Calculated properties

clean molybdenum (110) surface, reaction MoO2Cl2 → MoO2Cl* + Cl* at a full inhibitor layer of methanesulfonic acid (bound by MeSO3H → CH3SO3* + ½ H2; 5.9 per nm²), in-plane cell area 1.54 nm² | r2SCAN+rVV10 (remark: not checked against measurements; includes a rearrangement of the surface; the inhibitors move aside, over an unknown barrier) | reaction energy (from the separated reactants to the adsorbed products): 0.17 eV
MoCoB (Pnma), geometry optimized at the r²SCAN level, axis convention b < a < c | PBEsol + Boltzmann transport with a constant mean free path (remark: the same calculation in r2SCAN missed its lab check) | apparent carrier density from the size of the mean Hall coefficient at 295 K: 1.06 ×10²² cm⁻³ | Hall mobility at 295 K per nm of mean free path: 1.75 cm²/(V s)
gaseous HfCp2(NH2), name: amidobis(cyclopentadienyl)hafnium | binary-encounter-Bethe (BEB) theory on Hartree-Fock orbitals with an ωB97M-V threshold (remark: not checked against measurements; Hartree-Fock's electronic state may differ from DFT's) | total electron-impact ionization cross section at 8 eV: 0.875 Å² | total electron-impact ionization cross section at 10 eV: 2.01 Å² | total electron-impact ionization cross section at 12 eV: 4.06 Å² | total electron-impact ionization cross section at 15 eV: 6.93 Å² | total electron-impact ionization cross section at 20 eV: 12.8 Å² | total electron-impact ionization cross section at 30 eV: 21.3 Å²
anatase TiO2 with 1 Sc for Ti and 1 Sb for Ti in 8 formula units, lowest arrangement found, stress-free | r2SCAN+rVV10 (remark: this method missed its lab check; these methods wrongly put other TiO2 phases below rutile) | energy relative to the rutile phase: 46.4 meV per formula unit